DFT results

With optB86b-vdW, we obtain for Fe2AlSi (P4/mmm) a theoretical band gap of 0.00 eV.
With DFT (LDA), we obtain for Zn2SnAs3 (Cc) a theoretical band gap of 0.00 eV.
With DFT-PBEsol, we obtain for CrPd3Cu3(0001) (P6_3/m) (4.4 Å thick) (remark: not the ground state) a theoretical band gap of 0.00 eV.
With DFT-HSE06, we obtain for AgAl3(1 1 0) (P4/nmm) (10.2 Å thick) a theoretical band gap of 0.00 eV.
With HISS, we obtain for BaIn4Sb2(0 1 0) (C2/m) (12.7 Å thick) a theoretical band gap of 0.00 eV.
With DFT-PBEsol, we obtain for the (100) surface of TiCu3 (Pmmn) (8.5 Å film) a theoretical band gap of 0.00 eV.
Calculations on Y3Pd3Zn2Cd (Amm2) with DFT-HSE06 yield a theoretical band gap of 0.00 eV.
Calculations on Pt6Ni2Al (C2/m) with DFT-HSE06 yield a theoretical band gap of 0.00 eV.
Calculations on ordered Sn0.25Ge0.75Se0.75Te0.25 (R3m) with DFT-PBEsol yield a theoretical band gap of 0.26 eV.
Calculations on PdAu3In3Sn3 (P3m1) with DFT-HSE06 yield a theoretical band gap of 0.00 eV.
Calculations on YSc2Ir3(1 1 0) (P4/mmm) (9.2 Å thick) with DFT-PBEsol yield a theoretical band gap of 0.00 eV.
Calculations on WMoCr (P4/nmm) with DFT-HSE06 yield a theoretical band gap of 0.00 eV.
Calculations on Sc7Ga5Ge6O30 (P1) with AM05 yield a theoretical band gap of 3.40 eV.
Calculations on ordered CdS0.25Se0.75 (C2/m) with HSE12s yield a theoretical band gap of 0.49 eV.
Calculations on YMnNiGe2(1 0 0) (I-4m2) (8.0 Å thick) with DFT-r2SCAN yield a theoretical band gap of 0.00 eV.
Calculations on AgAuIn4 (I422) with DFT-HSE06 yield a theoretical band gap of 0.00 eV.
Calculations on RhCoCu2Al6(11-20) (P3m1) (8.1 Å thick) with DFT-HSE06 yield a theoretical band gap of 0.00 eV.
With vdW-DF-cx, we obtain for Hf2Ru(1 1 0) (P4/mmm) (9.1 Å thick) a theoretical band gap of 0.00 eV.
Calculations on a sheet of Pb8S4Te3Se with HSE06@PBE yield a theoretical band gap of 1.63 eV.
With DFT-HSE06, we obtain for Ag3LaGa2O6 (C2/m) a theoretical band gap of 2.25 eV.
Calculations on a (100) surface slab of Ti2MoAl3 (around 8 Å in thickness, indices relative to the ordered structure's axes, outermost Al exchanged for Si) with DFT-HSE06 yield a theoretical band gap of 0.00 eV.
Calculations on NaRhS2 (P-3m1) with DFT-HSE06 yield a theoretical band gap of 2.13 eV.
With DFT-PBEsol, we obtain for FeCo5Pd2(11-20) (P3m1) (5.1 Å thick) a theoretical band gap of 0.00 eV.
With DFT-r2SCAN, we obtain for TiRu6Al5(0 1 0) (Cmmm) (12.7 Å thick) a theoretical band gap of 0.00 eV.
Calculations on La3Ni2Si3 (Cmcm) with r²SCAN+rVV10 yield a theoretical band gap of 0.00 eV.
With DFT-HSE06, we obtain for Na5LiO6 (R32) a theoretical band gap of 3.66 eV.
Calculations on VWSn(1 0 1) (I4/mmm) (12.5 Å thick) with DFT-r2SCAN yield a theoretical band gap of 0.00 eV.
Calculations on V4Cr5 (C2/m) with DFT-PBEsol yield a theoretical band gap of 0.00 eV.
Calculations on BaSrMgS2I2 (I4mm) with MS2 yield a theoretical band gap of 2.68 eV.
Calculations on a (0001) surface slab of Pt2In3 (t ≈ 11 Å, outermost In atoms replaced with Zn) with DFT-HSE06 yield a theoretical band gap of 0.00 eV.
With DFT-HSE06, we obtain for Sc4Pb5Ge3 (Cm) a theoretical band gap of 0.00 eV.
With DFT (LDA), we obtain for Cs2NaTiF6(1 1 0) (Fm-3m) (9.3 Å thick) (remark: doubtful: the gap is so narrow that the bands may be crossed or inverted) a theoretical band gap of 0.04 eV.